Relaxed structures from a DFT study of Nb on Ge's site in Ge4SeS3 (P-1)

They can include metastable forms and reference structures, such as a clean host or a free molecule. Learned potentials proposed many of the starting structures, and made any amorphous part.

A periodic cell (Ge31NbS24Se8, charge -3), relaxed in HSE06:
64
Lattice="2.3529 -11.3034 -0.0003 -11.5463 -0.0593 -0.0006 -3.515 2.8268 -10.6645" pbc="T T T"
Ge -6.469 -7.085 -9.777
Ge -4.712 -5.045 -9.689
Ge -12.444 -7.544 -9.448
Ge -7.972 -1.8 -9.416
Ge -2.311 -1.777 -9.431
Ge -5.587 0.86 -9.405
Ge -11.465 1.109 -9.409
S -3.283 -7.952 -9.324
Ge -10.224 -4.683 -9.339
S -9.203 -7.864 -9.122
S -12.603 -5.106 -9.089
S -7.054 -4.869 -9.064
S -10.361 -2.243 -9.095
S -4.613 -2.143 -9.147
S -13.852 0.608 -9.099
S -8.018 0.604 -9.114
S -4.022 -5.135 -7.337
Se -6.273 -7.766 -7.232
S -10.9 0.613 -7.079
S -9.783 -5.076 -6.986
S -5.138 0.621 -7.037
Se -0.566 -7.82 -6.93
Ge -3.806 -7.476 -6.918
Se -1.746 -2.16 -6.95
Se -7.51 -2.12 -6.929
Ge -9.573 -7.516 -6.811
Ge -1.707 -4.717 -6.802
Ge -10.761 -1.791 -6.767
Ge -4.945 -1.814 -6.838
Ge -8.532 1.049 -6.797
Ge -2.769 0.956 -6.757
Ge -7.403 -4.668 -6.706
Ge -7.786 -6.696 -3.962
Ge -5.402 -3.796 -3.98
Ge -10.056 -9.449 -3.874
Ge -11.163 -3.899 -3.947
Ge -8.864 -1.058 -3.949
Ge -3.186 -1.024 -3.9
Ge -3.962 -9.435 -3.829
Ge -1.963 -6.92 -3.783
Se -5.259 -6.326 -3.835
Se -12.198 -0.7 -3.757
S -7.671 -9.092 -3.716
S -8.786 -3.475 -3.661
S -3.026 -3.431 -3.7
Se -6.36 -0.675 -3.654
Se -11.012 -6.422 -3.649
S -1.733 -9.172 -2.979
S -4.82 -9.041 -1.648
S -8.082 -6.299 -1.596
S -2.472 -6.181 -1.575
S -5.844 -3.543 -1.626
S -0.107 -3.441 -1.619
S -9.322 -0.618 -1.621
S 1.298 -9.136 -1.479
S -3.442 -0.85 -1.487
Ge -7.156 -9.48 -1.342
Ge -4.846 -6.622 -1.34
Ge -8.206 -3.907 -1.313
Ge -2.535 -3.78 -1.325
Ge -11.682 -1.081 -1.299
Ge -5.778 -1.065 -1.154
Ge 1.066 -6.794 -1.146
Nb -0.962 -9.818 -0.624

A periodic cell (Ge31NbS24Se8, charge -1), relaxed in HSE06:
64
Lattice="2.3529 -11.3034 -0.0003 -11.5463 -0.0593 -0.0006 -3.515 2.8268 -10.6645" pbc="T T T"
Ge -4.729 -4.981 -9.69
Ge -6.686 -7.146 -9.601
Ge -12.538 -7.482 -9.456
Ge -2.308 -1.78 -9.455
Ge -10.279 -4.648 -9.36
Ge -8.034 -1.797 -9.444
Ge -5.629 0.844 -9.43
Ge -11.467 1.079 -9.435
S -3.41 -7.989 -9.22
S -9.208 -7.826 -9.162
S -4.627 -2.233 -9.191
S -12.655 -5.062 -9.08
S -7.065 -4.883 -9.078
S -10.406 -2.224 -9.102
S -13.85 0.616 -9.129
S -8.058 0.61 -9.131
S -4.045 -5.104 -7.319
Se -6.34 -7.767 -7.164
S -10.926 0.626 -7.085
S -5.131 0.584 -7.077
Se -0.603 -7.804 -6.957
S -9.815 -5.048 -7.003
Se -7.529 -2.125 -6.959
Se -1.782 -2.135 -6.958
Ge -4.967 -1.844 -6.861
Ge -9.616 -7.461 -6.803
Ge -3.856 -7.406 -6.807
Ge -1.723 -4.682 -6.77
Ge -10.801 -1.777 -6.762
Ge -8.561 1.015 -6.806
Ge -2.769 0.963 -6.787
Ge -7.449 -4.647 -6.684
Ge -7.747 -6.72 -3.956
Ge -11.146 -3.898 -3.957
Ge -5.365 -3.814 -3.998
Ge -8.847 -1.08 -3.966
Ge -9.962 -9.507 -3.858
Ge -3.145 -1.011 -3.909
Ge -3.912 -9.475 -3.809
Ge -1.929 -6.896 -3.796
Se -5.228 -6.354 -3.827
S -7.586 -9.118 -3.674
Se -10.985 -6.418 -3.658
S -8.764 -3.49 -3.683
S -2.999 -3.427 -3.711
Se -12.146 -0.726 -3.744
Se -6.324 -0.714 -3.709
S -1.69 -9.166 -3.001
S -4.696 -9.1 -1.579
S -8.061 -6.285 -1.603
S -2.436 -6.176 -1.582
S -5.818 -3.54 -1.637
S -0.081 -3.457 -1.617
S -9.266 -0.66 -1.622
S 1.255 -9.079 -1.453
S -3.438 -0.788 -1.508
Ge -2.513 -3.775 -1.352
Ge -7.039 -9.536 -1.324
Ge -4.781 -6.646 -1.327
Ge -8.198 -3.893 -1.336
Ge -11.634 -1.114 -1.281
Ge -10.443 -6.774 -1.157
Ge -5.785 -1.124 -1.232
Nb -0.897 -9.761 -0.584

A periodic cell (Ge31NbS24Se8, charge -1, net moment 2 μB), relaxed in HSE06 with forces of up to 0.11 eV/Å left:
64
Lattice="2.3529 -11.3034 -0.0003 -11.5463 -0.0593 -0.0006 -3.515 2.8268 -10.6645" pbc="T T T"
Ge -6.638 -7.162 -9.593
Ge -4.736 -4.9 -9.558
Ge -12.494 -7.495 -9.46
Ge -2.33 -1.762 -9.467
Ge -10.281 -4.638 -9.373
Ge -8.034 -1.79 -9.447
Ge -5.628 0.878 -9.424
Ge -11.466 1.08 -9.435
S -3.345 -7.946 -9.206
S -9.181 -7.835 -9.153
S -4.667 -2.173 -9.168
S -12.66 -5.069 -9.103
S -7.075 -4.875 -9.088
S -10.407 -2.216 -9.108
S -13.856 0.622 -9.119
S -8.055 0.626 -9.133
S -4.053 -5.09 -7.281
Se -6.311 -7.768 -7.166
S -10.928 0.625 -7.086
S -5.146 0.628 -7.059
S -9.817 -5.043 -7.017
Se -7.553 -2.105 -6.952
Se -1.788 -2.136 -6.974
Se -0.568 -7.796 -6.949
Ge -9.587 -7.465 -6.801
Ge -3.833 -7.438 -6.824
Ge -1.695 -4.673 -6.795
Ge -10.81 -1.776 -6.765
Ge -4.996 -1.795 -6.835
Ge -8.563 1.005 -6.807
Ge -2.771 0.977 -6.772
Ge -7.464 -4.63 -6.691
Ge -7.744 -6.732 -3.961
Ge -11.142 -3.897 -3.963
Ge -5.361 -3.824 -3.987
Ge -8.853 -1.082 -3.956
Ge -9.99 -9.483 -3.87
Ge -3.132 -1.033 -3.886
Ge -3.944 -9.484 -3.827
Ge -1.906 -6.915 -3.811
Se -5.222 -6.361 -3.842
S -7.602 -9.122 -3.683
Se -10.966 -6.421 -3.681
S -8.764 -3.496 -3.678
S -2.99 -3.456 -3.695
Se -12.146 -0.721 -3.747
Se -6.338 -0.719 -3.709
S -1.711 -9.173 -3.039
S -4.721 -9.087 -1.605
S -8.059 -6.304 -1.606
S -2.412 -6.224 -1.579
S -5.825 -3.543 -1.633
S -0.07 -3.471 -1.619
S -9.272 -0.653 -1.614
S 1.276 -9.136 -1.485
S -3.452 -0.806 -1.492
Ge -7.067 -9.522 -1.325
Ge -4.78 -6.661 -1.341
Ge -8.2 -3.909 -1.335
Ge -2.491 -3.821 -1.344
Ge -11.633 -1.12 -1.293
Ge -10.432 -6.831 -1.188
Ge -5.803 -1.123 -1.221
Nb -0.978 -9.77 -0.589

A periodic cell (Ge31NbS24Se8, charge +3), relaxed in DD-RSH-CAM:
64
Lattice="2.3529 -11.3034 -0.0003 -11.5463 -0.0593 -0.0006 -3.515 2.8268 -10.6645" pbc="T T T"
Ge -1.195 -7.147 -9.768
Ge -5.791 1.054 -9.524
S -3.56 -7.733 -9.392
Ge -6.817 -7.267 -9.356
Ge -10.335 -4.558 -9.38
Ge -4.741 -4.638 -9.395
Ge -8.087 -1.779 -9.446
Ge -2.209 -1.825 -9.436
Ge -11.396 0.936 -9.391
S -9.087 -7.864 -9.214
S -4.635 -2.289 -9.163
S -13.81 0.556 -9.164
S -12.756 -4.906 -9.103
S -10.452 -2.165 -9.076
S -8.136 0.647 -9.132
S -7.052 -4.937 -8.967
Se -0.604 -7.771 -7.308
S -4.042 -5.032 -7.165
S -5.175 0.662 -7.194
Se -6.317 -7.8 -6.999
S -9.885 -5 -7.024
S -10.939 0.63 -7.024
Ge -3.822 -7.403 -6.903
Se -7.57 -2.094 -6.933
Se -1.798 -2.106 -6.908
Ge -2.811 1.046 -6.876
Ge -9.686 -7.399 -6.823
Ge -5.049 -1.732 -6.776
Ge -8.563 0.94 -6.757
Ge -1.669 -4.641 -6.731
Ge -10.821 -1.767 -6.7
Ge -7.544 -4.612 -6.547
Ge -11.102 -3.857 -3.995
Ge -8.874 -1.105 -3.997
Ge -3.845 -9.564 -3.851
Ge -7.66 -6.87 -3.878
Ge -1.803 -6.856 -3.949
Ge -5.298 -3.935 -3.944
Ge -3.072 -1.12 -3.95
Ge -9.94 -9.528 -3.752
Se -10.892 -6.411 -3.801
Se -5.126 -6.487 -3.715
S -8.736 -3.506 -3.694
Se -6.326 -0.785 -3.741
S -2.926 -3.504 -3.63
Se -12.171 -0.734 -3.587
S -1.484 -9.27 -3.405
S -7.565 -9.227 -3.375
S -8.108 -6.327 -1.563
S -2.185 -6.299 -1.601
S -5.83 -3.584 -1.594
S 0.016 -3.522 -1.582
S -9.22 -0.768 -1.556
S -3.661 -0.606 -1.48
S -3.949 -9.205 -1.439
S 0.873 -8.976 -1.386
Ge -10.488 -6.571 -1.271
Ge -8.217 -3.933 -1.324
Ge -2.351 -3.899 -1.285
Ge -4.51 -6.785 -1.246
Ge -6.081 -1.219 -1.241
Ge -6.89 -9.753 -1.054
Ge -11.555 -1.216 -1.105
Nb -1.438 -9.666 -0.97

A periodic cell (Ge31NbS24Se8, charge +2, net moment 1 μB), relaxed in DD-RSH-CAM:
64
Lattice="2.3529 -11.3034 -0.0003 -11.5463 -0.0593 -0.0006 -3.515 2.8268 -10.6645" pbc="T T T"
Ge -1.178 -7.189 -9.742
Ge -5.833 1.067 -9.584
S -3.576 -7.719 -9.395
Ge -6.842 -7.251 -9.384
Ge -4.748 -4.65 -9.37
Ge -10.335 -4.56 -9.382
Ge -13.736 -1.882 -9.445
Ge -8.099 -1.773 -9.449
Ge -11.395 0.944 -9.397
S -9.104 -7.854 -9.203
S -4.626 -2.311 -9.175
S -13.808 0.561 -9.161
S -12.742 -4.922 -9.105
S -10.463 -2.166 -9.074
S -8.162 0.652 -9.122
S -7.062 -4.921 -8.954
Se -0.618 -7.778 -7.225
S -4.036 -5.039 -7.156
S -5.181 0.665 -7.233
Se -6.336 -7.789 -7.021
S -9.895 -4.996 -7.015
S -10.948 0.638 -7.014
Ge -3.838 -7.412 -6.917
Se -7.581 -2.079 -6.933
Se -1.799 -2.11 -6.913
Ge -2.817 1.024 -6.865
Ge -9.691 -7.399 -6.801
Ge -5.056 -1.715 -6.782
Ge -1.652 -4.64 -6.738
Ge -10.827 -1.761 -6.692
Ge -8.571 0.96 -6.745
Ge -7.558 -4.59 -6.534
Ge -11.113 -3.873 -3.984
Ge -8.873 -1.1 -3.983
Ge -3.904 -9.557 -3.935
Ge -7.642 -6.856 -3.886
Ge -1.803 -6.896 -3.948
Ge -5.267 -3.909 -3.921
Ge -9.897 -9.534 -3.783
Se -10.895 -6.414 -3.785
Ge -3.087 -1.097 -3.832
Se -6.339 -0.773 -3.762
Se -5.119 -6.45 -3.734
S -8.739 -3.508 -3.694
S -2.903 -3.521 -3.554
Se -12.139 -0.753 -3.637
S -1.559 -9.265 -3.387
S -7.5 -9.217 -3.434
S -2.173 -6.471 -1.558
S -8.081 -6.324 -1.568
S -5.823 -3.549 -1.591
S 0.022 -3.521 -1.578
S -9.203 -0.768 -1.563
S -4.194 -9.227 -1.526
S 0.968 -9.021 -1.432
S -3.629 -0.594 -1.442
Ge -4.553 -6.817 -1.26
Ge -10.462 -6.656 -1.258
Ge -8.203 -3.92 -1.33
Ge -5.971 -1.156 -1.251
Ge -2.316 -3.981 -1.229
Ge -11.566 -1.185 -1.167
Ge -6.807 -9.726 -1.108
Nb -1.436 -9.505 -0.894

A periodic cell (Ge31NbS24Se8, charge +1, net moment 2 μB), relaxed in DD-RSH-CAM:
64
Lattice="2.3529 -11.3034 -0.0003 -11.5463 -0.0593 -0.0006 -3.515 2.8268 -10.6645" pbc="T T T"
Ge -12.596 -7.391 -9.574
Ge -5.796 1.026 -9.56
Ge -6.889 -7.238 -9.489
Ge -8.085 -1.77 -9.458
Ge -4.709 -4.662 -9.356
Ge -10.299 -4.595 -9.382
Ge -13.727 -1.878 -9.448
Ge -11.427 0.994 -9.415
S -3.48 -7.781 -9.323
S -9.166 -7.835 -9.173
S -4.6 -2.318 -9.168
S -12.68 -5.009 -9.093
S -10.446 -2.19 -9.082
S -13.819 0.56 -9.138
S -8.147 0.654 -9.122
S -7.047 -4.895 -8.982
S -5.172 0.65 -7.19
Se -6.367 -7.769 -7.086
S -4.013 -5.047 -7.139
Se -0.588 -7.806 -7.047
S -9.845 -5.015 -7.012
S -10.95 0.632 -7.043
Ge -3.87 -7.422 -6.873
Se -7.568 -2.071 -6.941
Se -1.775 -2.139 -6.925
Ge -9.628 -7.426 -6.768
Ge -5.048 -1.725 -6.761
Ge -8.581 0.996 -6.752
Ge -2.805 0.974 -6.812
Ge -1.618 -4.666 -6.74
Ge -10.807 -1.766 -6.706
Ge -7.506 -4.587 -6.58
Ge -7.685 -6.75 -3.96
Ge -11.112 -3.893 -3.964
Ge -8.872 -1.089 -3.96
Ge -9.985 -9.511 -3.89
Ge -3.993 -9.526 -3.904
Ge -1.834 -6.966 -3.868
Ge -5.25 -3.845 -3.936
Se -5.15 -6.376 -3.799
Ge -3.082 -1.121 -3.797
S -7.595 -9.145 -3.664
Se -10.907 -6.435 -3.749
S -8.735 -3.497 -3.681
Se -12.136 -0.751 -3.697
Se -6.348 -0.735 -3.717
S -2.885 -3.55 -3.544
S -1.686 -9.288 -3.236
S -4.692 -9.146 -1.617
S -8.034 -6.308 -1.599
S -5.809 -3.514 -1.592
S 0.025 -3.52 -1.576
S -9.253 -0.674 -1.593
S 1.197 -9.075 -1.503
S -2.25 -6.512 -1.509
S -3.496 -0.679 -1.406
Ge -7.056 -9.555 -1.32
Ge -4.691 -6.754 -1.309
Ge -10.398 -6.744 -1.253
Ge -8.185 -3.901 -1.33
Ge -2.318 -4.013 -1.209
Ge -11.594 -1.155 -1.227
Ge -5.868 -1.11 -1.213
Nb -1.133 -9.548 -0.778

A periodic cell (Ge31NbS24Se8, net moment 3 μB), relaxed in DD-RSH-CAM:
64
Lattice="2.3529 -11.3034 -0.0003 -11.5463 -0.0593 -0.0006 -3.515 2.8268 -10.6645" pbc="T T T"
Ge -12.545 -7.449 -9.523
Ge -6.823 -7.24 -9.503
Ge -4.699 -4.665 -9.455
Ge -13.752 -1.87 -9.473
Ge -8.057 -1.773 -9.463
Ge -5.689 0.946 -9.471
Ge -10.292 -4.62 -9.383
Ge -11.397 0.99 -9.43
S -9.111 -7.855 -9.17
S -3.394 -7.885 -9.203
S -4.609 -2.292 -9.173
S -12.667 -5.045 -9.087
S -10.423 -2.203 -9.089
S -13.8 0.569 -9.146
S -8.084 0.641 -9.111
S -7.041 -4.904 -9.013
S -4.016 -5.049 -7.188
Se -6.327 -7.774 -7.085
S -10.919 0.625 -7.058
S -5.111 0.596 -7.115
Se -0.529 -7.823 -7.011
S -9.818 -5.04 -7.014
Se -7.546 -2.096 -6.953
Se -1.768 -2.14 -6.955
Ge -9.574 -7.447 -6.764
Ge -3.838 -7.411 -6.795
Ge -5.006 -1.8 -6.771
Ge -2.734 0.949 -6.797
Ge -8.549 0.992 -6.753
Ge -1.647 -4.674 -6.744
Ge -10.795 -1.777 -6.72
Ge -7.475 -4.612 -6.618
Ge -7.75 -6.737 -3.962
Ge -11.135 -3.907 -3.955
Ge -5.346 -3.826 -3.977
Ge -8.859 -1.077 -3.954
Ge -10.009 -9.509 -3.86
Ge -3.123 -1.048 -3.876
Ge -3.964 -9.473 -3.843
Ge -1.916 -6.914 -3.82
Se -5.223 -6.36 -3.818
S -7.62 -9.126 -3.675
Se -10.961 -6.443 -3.702
S -8.756 -3.493 -3.68
S -2.974 -3.472 -3.677
Se -12.141 -0.747 -3.74
Se -6.332 -0.712 -3.709
S -1.731 -9.174 -3.07
S -4.732 -9.107 -1.598
S -8.073 -6.307 -1.597
S -2.392 -6.247 -1.561
S -5.827 -3.54 -1.611
S -0.054 -3.486 -1.605
S -9.272 -0.661 -1.605
S 1.247 -9.136 -1.472
S -3.451 -0.795 -1.485
Ge -7.085 -9.531 -1.327
Ge -4.769 -6.682 -1.326
Ge -8.209 -3.902 -1.337
Ge -2.474 -3.841 -1.331
Ge -11.629 -1.133 -1.273
Ge -10.433 -6.817 -1.22
Ge -5.803 -1.125 -1.233
Nb -1.039 -9.738 -0.602

A periodic cell (Ge31NbS24Se8, charge -2, net moment 1 μB), relaxed in DD-RSH-CAM:
64
Lattice="2.3529 -11.3034 -0.0003 -11.5463 -0.0593 -0.0006 -3.515 2.8268 -10.6645" pbc="T T T"
Ge -6.556 -7.071 -9.695
Ge -4.729 -4.997 -9.662
Ge -12.464 -7.529 -9.453
Ge -2.319 -1.77 -9.453
Ge -10.252 -4.662 -9.353
Ge -8.012 -1.791 -9.446
Ge -5.599 0.853 -9.415
Ge -11.481 1.115 -9.425
S -3.314 -7.984 -9.258
S -4.633 -2.169 -9.168
S -9.245 -7.832 -9.135
S -12.626 -5.086 -9.09
S -7.055 -4.86 -9.071
S -10.389 -2.228 -9.104
S -13.864 0.617 -9.113
S -8.04 0.615 -9.127
S -4.03 -5.124 -7.309
Se -6.305 -7.756 -7.201
S -10.921 0.625 -7.082
S -9.8 -5.058 -6.99
Se -1.766 -2.143 -6.956
S -5.137 0.607 -7.043
Se -0.593 -7.806 -6.925
Se -7.522 -2.119 -6.949
Ge -9.598 -7.489 -6.801
Ge -3.829 -7.452 -6.842
Ge -1.706 -4.699 -6.786
Ge -10.781 -1.776 -6.762
Ge -4.957 -1.822 -6.84
Ge -8.555 1.04 -6.802
Ge -2.767 0.962 -6.76
Ge -7.433 -4.654 -6.673
Ge -7.762 -6.71 -3.965
Ge -11.16 -3.89 -3.963
Ge -5.382 -3.814 -3.997
Ge -8.863 -1.072 -3.969
Ge -10.03 -9.465 -3.853
Ge -3.173 -1.024 -3.918
Ge -3.93 -9.465 -3.83
Ge -1.933 -6.919 -3.797
Se -5.235 -6.35 -3.83
S -7.634 -9.106 -3.696
Se -10.984 -6.417 -3.67
S -8.778 -3.486 -3.679
S -3.009 -3.439 -3.709
Se -12.181 -0.709 -3.748
Se -6.344 -0.711 -3.695
S -1.694 -9.188 -3.015
S -4.741 -9.086 -1.614
S -8.067 -6.293 -1.596
S -2.436 -6.195 -1.574
S -5.835 -3.55 -1.632
S -0.089 -3.451 -1.619
S -9.296 -0.637 -1.626
S 1.287 -9.107 -1.456
S -3.452 -0.83 -1.507
Ge -7.089 -9.502 -1.337
Ge -4.797 -6.648 -1.324
Ge -8.21 -3.9 -1.322
Ge -2.522 -3.79 -1.342
Ge -11.661 -1.096 -1.285
Ge -10.449 -6.806 -1.163
Ge -5.802 -1.114 -1.198
Nb -0.938 -9.815 -0.597

A periodic cell (Ge31NbS24Se8, charge -3), relaxed in DD-RSH-CAM:
64
Lattice="2.3529 -11.3034 -0.0003 -11.5463 -0.0593 -0.0006 -3.515 2.8268 -10.6645" pbc="T T T"
Ge -6.491 -7.091 -9.77
Ge -4.713 -5.022 -9.68
Ge -12.442 -7.543 -9.458
Ge -7.974 -1.798 -9.428
Ge -2.305 -1.783 -9.44
Ge -5.589 0.857 -9.41
Ge -11.461 1.106 -9.417
S -3.284 -7.947 -9.327
Ge -10.222 -4.681 -9.344
S -4.613 -2.148 -9.153
S -9.199 -7.86 -9.128
S -12.603 -5.102 -9.092
S -7.056 -4.867 -9.068
S -10.366 -2.239 -9.098
S -13.85 0.607 -9.106
S -8.022 0.607 -9.119
S -4.023 -5.133 -7.333
Se -6.277 -7.763 -7.229
S -10.901 0.612 -7.077
S -9.783 -5.076 -6.983
S -5.14 0.617 -7.038
Se -0.566 -7.819 -6.93
Ge -3.803 -7.477 -6.913
Se -1.748 -2.157 -6.946
Se -7.514 -2.116 -6.931
Ge -9.57 -7.517 -6.806
Ge -1.704 -4.716 -6.797
Ge -10.757 -1.793 -6.761
Ge -4.943 -1.821 -6.832
Ge -8.533 1.043 -6.794
Ge -2.768 0.951 -6.756
Ge -7.403 -4.667 -6.698
Ge -7.789 -6.694 -3.965
Ge -11.165 -3.898 -3.952
Ge -5.403 -3.795 -3.983
Ge -8.867 -1.057 -3.955
Ge -10.058 -9.449 -3.882
Ge -3.186 -1.025 -3.912
Ge -3.96 -9.436 -3.828
Ge -1.962 -6.924 -3.78
Se -5.255 -6.329 -3.84
Se -12.194 -0.703 -3.758
S -7.673 -9.091 -3.719
Se -11.007 -6.426 -3.651
S -8.786 -3.474 -3.665
S -3.025 -3.432 -3.702
Se -6.356 -0.68 -3.658
S -1.724 -9.179 -2.977
S -4.819 -9.042 -1.642
S -8.079 -6.299 -1.591
S -2.469 -6.181 -1.567
S -5.842 -3.544 -1.622
S -0.104 -3.444 -1.614
S -9.316 -0.619 -1.618
S 1.289 -9.141 -1.478
S -3.442 -0.84 -1.488
Ge -7.16 -9.479 -1.336
Ge -4.846 -6.619 -1.336
Ge -8.209 -3.904 -1.309
Ge -2.536 -3.776 -1.318
Ge -11.678 -1.082 -1.292
Ge 1.068 -6.794 -1.139
Ge -5.779 -1.065 -1.147
Nb -0.964 -9.819 -0.629

A periodic cell (Ge31NbS24Se8, charge -1), relaxed in DD-RSH-CAM with forces of up to 0.15 eV/Å left:
64
Lattice="2.3529 -11.3034 -0.0003 -11.5463 -0.0593 -0.0006 -3.515 2.8268 -10.6645" pbc="T T T"
Ge -4.728 -4.963 -9.684
Ge -6.691 -7.146 -9.61
Ge -12.542 -7.481 -9.465
Ge -8.036 -1.795 -9.454
Ge -2.306 -1.783 -9.463
Ge -10.277 -4.649 -9.365
Ge -5.63 0.842 -9.437
Ge -11.464 1.078 -9.442
S -3.415 -7.987 -9.226
S -9.209 -7.823 -9.167
S -4.63 -2.234 -9.194
S -12.656 -5.057 -9.081
S -7.066 -4.88 -9.08
S -10.409 -2.223 -9.105
S -13.85 0.616 -9.137
S -8.062 0.614 -9.137
S -4.046 -5.103 -7.315
Se -6.345 -7.765 -7.163
S -10.926 0.627 -7.084
S -5.13 0.583 -7.078
Se -0.609 -7.803 -6.956
S -9.815 -5.048 -7
Se -7.532 -2.12 -6.96
Se -1.784 -2.131 -6.955
Ge -4.964 -1.846 -6.856
Ge -9.616 -7.462 -6.798
Ge -3.857 -7.408 -6.801
Ge -1.722 -4.682 -6.764
Ge -10.799 -1.777 -6.758
Ge -8.561 1.014 -6.804
Ge -2.767 0.96 -6.786
Ge -7.448 -4.646 -6.678
Ge -7.749 -6.717 -3.959
Ge -11.149 -3.898 -3.96
Ge -5.367 -3.814 -4
Ge -8.849 -1.079 -3.97
Ge -9.965 -9.51 -3.86
Ge -3.148 -1.012 -3.918
Ge -3.909 -9.475 -3.808
Ge -1.929 -6.899 -3.795
Se -5.224 -6.357 -3.83
S -7.589 -9.117 -3.675
Se -10.98 -6.423 -3.659
S -8.765 -3.49 -3.685
S -2.998 -3.428 -3.712
Se -12.143 -0.732 -3.745
Se -6.321 -0.718 -3.71
S -1.684 -9.172 -2.998
S -4.693 -9.101 -1.574
S -8.058 -6.285 -1.599
S -2.431 -6.178 -1.575
S -5.818 -3.541 -1.632
S -0.079 -3.461 -1.612
S -9.264 -0.66 -1.618
S -3.433 -0.784 -1.508
S 1.253 -9.082 -1.449
Ge -7.039 -9.534 -1.319
Ge -4.78 -6.644 -1.32
Ge -8.2 -3.891 -1.331
Ge -2.515 -3.774 -1.346
Ge -11.632 -1.115 -1.273
Ge -5.782 -1.123 -1.224
Ge -10.442 -6.774 -1.148
Nb -0.892 -9.767 -0.591

A periodic cell (Ge31NbS24Se8, charge -1, net moment 2 μB), relaxed in DD-RSH-CAM:
64
Lattice="2.3529 -11.3034 -0.0003 -11.5463 -0.0593 -0.0006 -3.515 2.8268 -10.6645" pbc="T T T"
Ge -6.657 -7.164 -9.594
Ge -4.733 -4.874 -9.556
Ge -12.501 -7.492 -9.472
Ge -8.039 -1.787 -9.457
Ge -2.326 -1.768 -9.477
Ge -10.28 -4.64 -9.378
Ge -5.632 0.882 -9.432
Ge -11.463 1.078 -9.445
S -3.354 -7.941 -9.208
S -9.18 -7.831 -9.157
S -4.67 -2.189 -9.173
S -12.664 -5.064 -9.105
S -7.081 -4.871 -9.087
S -10.414 -2.216 -9.11
S -13.856 0.619 -9.129
S -8.06 0.632 -9.138
S -4.055 -5.087 -7.273
Se -6.32 -7.765 -7.16
S -10.931 0.627 -7.087
S -5.146 0.623 -7.063
Se -0.576 -7.796 -6.95
S -9.823 -5.043 -7.012
Se -7.557 -2.1 -6.952
Se -1.791 -2.132 -6.972
Ge -9.59 -7.464 -6.793
Ge -3.834 -7.437 -6.817
Ge -1.694 -4.674 -6.788
Ge -10.808 -1.774 -6.76
Ge -4.996 -1.801 -6.828
Ge -8.564 1.004 -6.803
Ge -2.769 0.972 -6.773
Ge -7.468 -4.63 -6.683
Ge -7.744 -6.731 -3.965
Ge -11.143 -3.896 -3.966
Ge -5.361 -3.823 -3.991
Ge -8.853 -1.082 -3.961
Ge -9.988 -9.483 -3.874
Ge -3.13 -1.036 -3.894
Ge -3.943 -9.483 -3.831
Ge -1.906 -6.915 -3.815
Se -5.217 -6.364 -3.844
S -7.599 -9.122 -3.685
Se -10.961 -6.424 -3.683
S -8.763 -3.497 -3.68
S -2.987 -3.46 -3.695
Se -12.14 -0.726 -3.748
Se -6.333 -0.721 -3.711
S -1.706 -9.175 -3.045
S -4.715 -9.089 -1.599
S -8.054 -6.305 -1.603
S -2.406 -6.227 -1.574
S -5.822 -3.545 -1.628
S -0.067 -3.474 -1.613
S -9.265 -0.655 -1.611
S 1.277 -9.138 -1.483
S -3.445 -0.802 -1.495
Ge -7.065 -9.522 -1.317
Ge -4.777 -6.66 -1.332
Ge -8.2 -3.908 -1.328
Ge -2.49 -3.821 -1.338
Ge -11.629 -1.122 -1.284
Ge -10.429 -6.833 -1.179
Ge -5.797 -1.122 -1.212
Nb -0.977 -9.771 -0.597
